{"formula": "In6AlGaTe8", "sg": "Amm2", "xc": "r2SCAN", "mean interatomic distance between aluminum and its 4 nearest neighbouring atoms [angstrom]": 2.650}
{"formula": "wakefieldite (YVO4)", "case": "(100)-oriented surface, 7.1 Å thin film", "xc": "PBE+U", "CBM depth below vacuum [eV]": 4.01}
{"formula": "B2 CoAl", "case": "(110)-oriented surface, 10.0 Å thin film", "xc": "PBE", "work function [eV]": 4.86}
{"formula": "WTeSe", "sg": "Pm", "case": "2D form, layer count 2", "xc": "PBE", "remark": "doubtful", "electronic DOS in a window of about ±0.2 eV centered on the Fermi energy [states/eV per atom]": 0.143}
{"formula": "CdZnSSe", "sg": "R3m", "case": "(11-20)-oriented surface, 8.1 Å thin film", "xc": "PBEsol+D3(BJ)", "CBM depth below vacuum [eV]": 4.13}
{"formula": "Pb2SSe", "sg": "R-3m", "xc": "PBE", "volume per atom [Å³ per atom]": 28.4}
{"formula": "L12 LaSn3", "sg": "Pm-3m", "case": "V_Sn[0], supercell of 32 atoms", "xc": "PBE", "electronic DOS in a window of about ±0.4 eV centered on the Fermi energy [states/eV per atom]": 0.492}
{"formula": "InAlO3", "sg": "R3m", "xc": "HSEsol", "computed energy gap [eV]": 3.55}
{"formula": "In4P2AsSb", "sg": "R3m", "case": "V_P[0] (site 2 of 2), supercell of 32 atoms", "xc": "HSE06", "computed energy of the lowest unoccupied state relative to the highest occupied state [eV]": 0.000}
{"formula": "Ni3Sn", "sg": "Pmmn", "case": "(100)-oriented surface, 4.2 Å thin film", "xc": "LDA", "work function [eV]": 4.90}
{"formula": "Al4AsSb3", "sg": "Cm", "case": "(010)-oriented surface, 4.3 Å thin film", "xc": "TPSS", "remark": "doubtful: it includes the strain energy of another functional's geometry", "surface formation energy [J m-2]": 0.47}
{"formula": "NiSi", "sg": "Pmmn", "case": "(100)-oriented surface, 8.9 Å thin film", "xc": "vdW-DF-C09", "electronic DOS in a window of about ±0.2 eV centered on the Fermi energy [states/eV per atom]": 0.393}
{"formula": "Cd3Se2S", "sg": "Imm2", "xc": "Stillinger-Weber (force field)", "volume per atom [Å³ per atom]": 26.7}
{"formula": "GeSiCSn", "sg": "R3m", "case": "(11-20)-oriented surface, 11.2 Å thin film", "xc": "PBEsol", "mean nearest-neighbour distance [angstrom]": 2.062, "z_max − z_min of the slab's atomic positions [angstrom]": 10.54, "shortest interatomic distance d_min [angstrom]": 1.785}
{"formula": "GeIn2Te4", "sg": "R3m", "case": "2D form, 1 monolayer", "xc": "r2SCAN+rVV10", "mean nearest-neighbour distance [angstrom]": 2.888, "vertical height h between the lowest and highest atoms [angstrom]": 10.59, "length of lattice vector a [angstrom]": 4.193}
{"formula": "Ba2ScTaS6", "sg": "R-3", "xc": "PET-OMAD-S (machine-learned potential)", "ΔHf [eV atom⁻¹]": -1.75}